DFT results

Calculations on monoclinic CdPd2 (space group C2/m) with r²SCAN+SOC yield a DOS near E_F (about ±0.2 eV) of 0.353 states/eV per atom.